PBEsol on r2SCAN geometries gives vanadium diffusion via vacancies in RhAl (Pm-3m) (substitutional on the Rh site, paired with V_Rh) (remark: not checked against measurements) a solute-vacancy binding energy (positive if they attract) of 0.07 eV. HSE06 on r2SCAN geometries predicts that Mg on Si's site at the C core of the Frank partial of vacancy type in SiC (P63mc) (4H polytype, Burgers vector 1/4[0001], line along ⟨11-20⟩, fault plane (0001), lowest core structure found, one defect per 12.3 Å of line) (remark: not checked against measurements) has a transition level above the bulk valence band (0/-1, in the bulk) of 0.67 eV and a transition level above the bulk valence band (-1/-2, in the bulk) of 1.15 eV. rev-vdW-DF2//r2SCAN+rVV10 gives CH4 adsorbed on α-cristobalite SiO2(101) with 4.9 OCH3 per nm² (coverage 0.61 per nm², intact) (remark: not checked against measurements) an adsorption energy (negative if bound) of -0.11 eV. HSE06 hybrid DFT gives Sb on La's site in hexagonal La2O3 (P-3m1) (net spin 1 μB at charge +1 and 0 μB at charge 0) (remark: one charge is never the lowest (negative U)) a mass-weighted displacement ΔQ between the charge states (+1/0) of 2.74 amu^½ Å and a largest displacement of an atom between the charge states (+1/0) of 0.14 Å. HSE06 ΔSCF on r2SCAN+rVV10 geometries gives a surface O atom (bonded to 2 Ti, and to Hf of the adsorbate; 1.0 Å below the adsorbate-free surface's top heavy atom; one of 2 alike) beside intact adsorbed Hf(NMe2)4 on hydroxylated anatase TiO2(001), with 4.7 terminal OH per nm² (coverage 0.78 per nm²) (remark: its lab check passed, but had no case like this; the real surface's full reconstruction is left out; at best metastable, as a reacted form is lower) a core-level O 1s binding energy (from the vacuum level of the adsorbate-free surface, calibrated to one measured line) of 535.77 eV and a core-level O 1s binding-energy shift (relative to the substrate's own line) of 0.01 eV. LAK on r2SCAN geometries predicts that an In atom (bonded to 6 O; 2.60 Å from the defect) at interstitial H (charge +1; as a hydroxyl; nearest metals Ga at 2.5 Å, In at 2.5 Å, In at 2.6 Å, In at 2.6 Å and In at 3.1 Å) in amorphous ternary oxide containing indium and gallium in a mole ratio of 3 to 1 (remark: such values missed their lab check, which had only other elements; a learned potential made the glass) has a quadrupole coupling C_Q of ¹¹⁵In of -211 MHz. r2SCAN+rVV10//rev-vdW-DF2 predicts that the formation of C5H5* and SiI2* from cyclo[CH(SiI2)CHCHCHCH]* on silicon-terminated HfSi(210) (axis convention b < c < a) (remark: the same calculation in rev-vdW-DF2 missed its lab check) has an activation barrier from the adsorbed reactant of 0.55 eV. HSE06 hybrid DFT gives an O atom (bonded to 3 Hf at 2.04 to 2.13 Å; 2.7 Å from the defect's centre; 1.7 Å into the amorphous HfO2 from the interface) at an O vacancy with added H (charge +3; 2.7 Å into the amorphous HfO2 from the interface) in a stack of amorphous HfO2 on amorphous InGaZnO4 (remark: one small model of the interface; includes a wider rearrangement of the stack; atoms move off their sites; the passivant doesn't stay bonded at the defect) an intrinsic-atomic-orbital (IAO) charge of O (ground state) of -0.75 e. PBEsol ΔSCF on r2SCAN+rVV10 geometries gives an F atom (bonded to Si of the surface) of reacted NF3 (split into F2N (on Ge) and F (on Si)) on Si0.5Ge0.5(100), with OH on each dimer's Si and H on its Ge, on alternate sides of the row (coverage 0.82 per nm²) (remark: not checked against measurements; one random arrangement of the alloy; other products may be lower) a core-level F 1s binding-energy shift (relative to F bonded to N in gaseous NF3) of -4.78 eV. LAK on r2SCAN geometries gives an H atom (of a hydroxyl; nearest O at 0.983 and 1.95 Å; its O has In at 2.22 Å (which has 6 O), In at 2.25 Å (6 O), In at 2.37 Å (6 O)) at interstitial H (charge +1; as a hydroxyl; nearest metals In at 2.7 Å, In at 2.8 Å, Zn at 2.8 Å, In at 2.9 Å and In at 3.1 Å) in amorphous In-Zn oxide (In:Zn = 2:1) (remark: such values missed their lab check, which had only other elements; a learned potential made the glass) a quadrupole coupling C_Q of ²H of 0.242 MHz and a field-gradient asymmetry η of 0.03. DD-r2SCAN gives Co(B) in c-BN (total magnetization (μB): 2 for q = 0, 3 for q = -1) (remark: such values missed their lab check) a vertical emission energy if radiative (electron capture at charge 0) of 3.78 eV, a vertical photoionization energy (electron release from charge -1) of 4.87 eV, a vertical emission energy if radiative (hole capture at charge -1) of 1.81 eV and a vertical photoionization energy (hole release from charge 0) of 2.90 eV. one-shot HSE06 on r2SCAN+rVV10 orbitals and geometries predicts that a free-standing (100) film of 8 cation layers cut from tetragonal (P42/nmc) Hf0.5Zr0.5O2 (indexed on a 3.6 × 3.6 × 5.2 Å cell, Hf and Zr in alternate planes, bare) (remark: not checked against measurements; it may have no barrier to the lower form; only metastable; the k-mesh can miss a band edge) has an electron affinity (from the bulk band edge, mean of both faces) of 1.91 eV. ωB97M-V/SMD//B3LYP-D4 with no outer waters and a literature proton hydration energy gives the aqueous-phase deprotonation step [As(C3H3O4)(OH)2] → [As(C3H2O4)(OH)2]⁻ + H⁺ (ligand, in any protonation state: malonate) (remark: this method missed its lab check; the method's mean absolute error on like measurements is 4.1 log units) a pKa at 25 °C of 5.3 and a standard Gibbs energy of reaction at 25 °C of 30.4 kJ/mol. HSE06 hybrid DFT predicts that Ge on Si's site next to interstitial H in β-Si3N4 (P63/m) (net spin 1 μB at charge -2 and 0 μB at charge -3, in a metastable form at charge -3) (remark: it has rearranged away from the named sites; one charge is never the lowest (negative U); the pair isn't bound at some charges; such values missed their lab check) has an emission width at 0 K (hole capture at charge -3) of 0.60 eV. PBEsol ΔSCF on r2SCAN+rVV10 geometries gives a surface Co atom (bonded to 7 Si, and to I and Ti of the adsorbate; 0.4 Å below the adsorbate-free surface's top heavy atom; one of 2 alike) beside reacted TiI4 (split into I3Ti (on Co and Si) and I (on Co and Si)) on CoSi2(111) (bare, Si-Co-Si termination) (adsorbed at a surface density of 0.91 × 10¹⁴ per cm²) (remark: its lab check passed, but had no case like this; other products may be lower) a core-level Co 2p3/2 binding-energy shift (relative to the substrate's own line) of -0.11 eV. r2SCAN+rVV10 gives the reaction I(g) → I(surface) on InP(110) + 8.2 I/nm² (adsorbed on the bare surface) (1.47 nm² surface cell) (remark: this method missed its lab check on metals; a rebuilt layer, which a real surface needn't reach) a mean reaction energy (from zero up to this coverage) of -2.28 eV. HSE06 on r2SCAN geometries predicts that an O atom (bonded to 4 Zn; 3.67 Å from the defect) at an O vacancy holding one H (charge -1; as H on metal; the missing O was bonded to 1 Ga and 2 Zn; nearest metals Zn at 1.4 Å, Ga at 1.6 Å, Zn at 2.3 Å, Zn at 3.2 Å and Zn at 3.3 Å) in amorphous ternary oxide containing gallium and zinc in a mole ratio of 1 to 2 (remark: such values missed their lab check; a learned potential made the glass; metals trap two of the electrons, and in HSE06 such forms are almost never as stable as charge +1) has a quadrupole coupling C_Q of ¹⁷O of 4.11 MHz. r2SCAN meta-GGA gives the Li(Al)–Va(N) center in wurtzite AlN (P6_3mc) (charge -1, atom: N with 3 Al at 1.82 to 1.83 Å and 1 Li at 1.97 Å, 2.0 Å from the defect) (remark: the vacancy's electrons may be shared out unevenly) a Bader charge of N (ground state) of -2.35 e and a change in the Bader charge of N (from the perfect crystal) of 0.05 e. HSE06 hybrid DFT gives C on O's site with added H near the interface of amorphous Al2O3 on β-Ga2O3(-201) (β-Ga2O3, 0.8 Å from interface 1) (remark: one site in one model; the passivant doesn't stay bonded at the defect; the defect moves or rebonds away from this site; includes a wider rearrangement of the stack; an unsure charge correction; this method missed its lab check) a transition level above valence band of β-Ga2O3 (+7/+5) of 2.46 eV. LAK with a full core hole on r2SCAN geometries predicts that an O atom (of a hydroxyl; neighbours Ga at 1.87 Å (which has 4 O), Ga at 2.06 Å (5 O); H at 0.972 Å; 0.97 Å from the defect) at interstitial H (charge +1; as a hydroxyl; nearest metals Ga at 2.4 Å, Ga at 2.5 Å, Ga at 2.6 Å, Ga at 2.8 Å and Ga at 3.1 Å) in amorphous ternary oxide containing indium and gallium in a mole ratio of 1 to 5 (broadened by 1 eV, energy scale aligned to the experimental peak of ZnO) (remark: not checked against measurements; a learned potential made the glass; includes a lasting rearrangement of the glass) has a peak cross-section of the O K-edge absorption (1st of 2 peaks) of 1.41 Mb and a peak cross-section of the O K-edge absorption (2nd of 2 peaks) of 0.43 Mb. RPBE//rev-vdW-DF2 predicts that Mo((CH3)3CN)2(N(CH3)2)2 adsorbed on Mo(321) precovered with 16.2 B per nm² (1.67 nm² cell) (remark: the same calculation in rev-vdW-DF2 missed its lab check on clean surfaces; an adsorbed state may be short-lived; the clean surface was searched harder than the layer) has a change in adsorption energy from the clean surface (positive if weaker) of 0.09 eV. harmonic transition-state theory on r2SCAN+rVV10//rev-vdW-DF2 predicts that decomposition of adsorbed CHCHCHCHCCH to adsorbed CHCHCHCH and adsorbed CHC on Hf/N-terminated HfN(100) (remark: the same calculation in rev-vdW-DF2 missed its lab check on barriers; a much lower path may exist) has a log10 of the forward rate constant in s⁻¹ (200 °C) of 0.4, a log10 of the forward rate constant in s⁻¹ (300 °C) of 2.6, a log10 of the forward rate constant in s⁻¹ (400 °C) of 4.2 and a log10 of the backward rate constant in s⁻¹ (300 °C, per site at unit coverages) of 5.9. G0W0@ωB97X-D3(BJ)//ωB97X-D3(BJ) gives gaseous ZnMe(iPr) (name: isopropyl(methyl)zinc) (remark: not checked against measurements) a binding energy of occupied level 8 (counted from the highest, with levels of like energy grouped) of 15.0 eV, a binding energy of occupied level 9 (counted from the highest, with levels of like energy grouped) of 16.4 eV, a binding energy of occupied level 10 (counted from the highest, with levels of like energy grouped) of 16.5 eV, a binding energy of occupied level 11 (counted from the highest, with levels of like energy grouped) of 18.8 eV, a binding energy of occupied level 12 (counted from the highest, with levels of like energy grouped) of 21.6 eV and a binding energy of occupied level 13 (counted from the highest, with levels of like energy grouped) of 22.1 eV. r2SCAN+rVV10 on rev-vdW-DF2 geometries gives an ordered monolayer of the alkene C6H12 (C-H* + R-CH=CH2 → C-CH2CH2R*, R = butyl) on diamond(111), with one H on each top C atom (4.56 molecules per nm², 1 per cell) (remark: this kind of calculation missed its lab check; such changes were mostly too negative) a change in work function on coating (the step in the vacuum level, with no band bending) of -0.39 eV.